First-principles data

crystal; symmetry; theory; cell volume per atom [A^3/atom]
tetragonal MgInGaS4; I-4; r²SCAN; 24